1. Ir3Ni, (100) film, about 8 Å thick, with Be for the outermost Ir: DFT (r2SCAN) density of states within about 0.2 eV of the Fermi energy 0.777 states/eV per atom
2. Zr3Co2PdAl3 (P-62m), (10-10) surface, 6.0 Å film: vdW-DF-cx density of states within about 0.2 eV of the Fermi energy 1.001 states/eV per atom
3. Rh2Sn (Pnma), (001) surface, 16.0 Å film: DFT (r2SCAN) density of states within about 0.2 eV of the Fermi energy 0.809 states/eV per atom
4. Mo₂V₅ (C2/m, #12), (100) surface plane, slab thickness = 9.0 Å: hybrid DFT (HSE06) density of states within about 0.2 eV of the Fermi energy 0.630 states/eV per atom
5. Mo₂WTa (Immm, #71), (010) surface plane, slab thickness = 4.5 Å: DFT (LDA) density of states within about 0.2 eV of the Fermi energy 1.315 states/eV per atom
6. Cu₂Ni₃Co, thin film exposing the (0001) face, ca. 12 Å thick: DFT-PBEsol density of states within about 0.2 eV of the Fermi energy 1.233 states/eV per atom, spin polarization P close to the Fermi level -72.93 %, maximum atom-resolved spin moment 1.780 μB
7. Pd₄ScAs₂ (P4₂/mnm, #136), (001) surface plane, slab thickness = 4.0 Å: DFT (LDA) density of states within about 0.2 eV of the Fermi energy 0.903 states/eV per atom
8. GaAg₂PdY₄ (R3̄m, #166), (101̄0) surface plane, slab thickness = 7.2 Å: DFT-PBEsol density of states within about 0.2 eV of the Fermi energy 0.751 states/eV per atom
9. Al₂ZnNiIr₂Zr₃ (Amm2, #38), (010) surface plane, slab thickness = 18.3 Å: hybrid DFT (HSE06) density of states within about 0.2 eV of the Fermi energy 0.501 states/eV per atom
10. CuAuYMg (F4̄3m, #216), (110) surface plane, slab thickness = 9.5 Å: r2SCAN+D3(BJ) density of states within about 0.2 eV of the Fermi energy 0.723 states/eV per atom
11. Ga₃Fe₂ (P3̄m1, #164): DFT-PBEsol density of states within about 0.2 eV of the Fermi energy 0.667 states/eV per atom, spin polarization P close to the Fermi level -57.65 %, arithmetic mean of the Voigt and Reuss shear moduli 61.98 GPa, aggregate Young's modulus Y (VRH) 159.2 GPa, C11 206.4 GPa, C12 107.0 GPa
12. Ru₂BaAs₂, thin film exposing the (101) face, slab thickness of about 8 Å, indexed in the ordered cell, As atoms nearest the surface replaced with Bi: DFT (r2SCAN) density of states within about 0.2 eV of the Fermi energy 0.836 states/eV per atom
13. Co2AgAl (P-6m2): DFT (r2SCAN) density of states within about 0.2 eV of the Fermi energy 0.529 states/eV per atom, mean carrier speed at the Fermi energy 3.609 10⁵ m/s, spin polarization P close to the Fermi level -29.64 %, maximum atom-resolved spin moment 1.628 μB
14. D019 InNi₃, (0001) surface plane, slab thickness = 4.2 Å: optB88-vdW density of states within about 0.2 eV of the Fermi energy 1.312 states/eV per atom, spin polarization P close to the Fermi level -65.28 %, maximum atom-resolved spin moment 0.408 μB
15. InNi₂Lu₂ (P4/mbm, #127), (100) surface plane, slab thickness = 3.6 Å: optPBE-vdW density of states within about 0.2 eV of the Fermi energy 0.668 states/eV per atom
16. SnNb₈ (I4/mmm, #139), (100) surface plane, slab thickness = 9.8 Å: DFT (r2SCAN) density of states within about 0.2 eV of the Fermi energy 1.132 states/eV per atom